Calculated properties

| Crystal | Case | Method | Remark | Result |
|---|---|---|---|---|
| single interstitial Mo atom in a-Sc2O3 | net charge +2, mean of per-cell minimum-energy sites | DFT (r2SCAN) | this method missed its lab check; a learned potential made the glass; charge or spin leaves the guest in some cells | shortest interatomic distance from Mo 2.08 angstrom |
| CH3CH(CH3)OH* dissociation to CH3CH(CH3)O* and H* on the Mo(110) surface at a Cp precoverage of 2.3 nm⁻² | periodic surface cell of 1.75 square nanometres | harmonic transition-state theory on r2SCAN+rVV10//rev-vdW-DF2 | the same calculation in rev-vdW-DF2 missed its lab check on clean surfaces' barriers; may be too fast, as any rise to the separated fragments isn't counted | log10(k_f/s⁻¹) at 200 °C 11.6; log10(k_f/s⁻¹) at 300 °C 11.9; log10(k_f/s⁻¹) at 400 °C 12.0 |
| Mg_3 supported on non-terminated Si(100) with a p(2×2) buckled-dimer structure | most stable structure located, not reacted with the substrate | DFT (PBEsol) | the same calculation in r2SCAN+rVV10 missed its lab check; a cluster fell apart in this method; the heaped form may be barely stable, or a saddle | formation energy per atom relative to the bulk metal -0.16 eV; average binding energy per atom of the supported cluster, free-atom reference (positive = bound) 1.87 eV |
| zinc-blende GaP | (Te_P–O_P) defect complex, charge +1, spin 1/2, about C1 symmetry, nucleus: P with 4 Ga at 2.32 to 2.37 Å, 2.37 Å from the atom with the most spin | DD-PBE0 on HSE06 geometries | this charge is never the stable one; the isotropic part lacks core polarization | A_iso(³¹P) 68.3 MHz; b(³¹P) (A∥ = a + 2b) 14.6 MHz |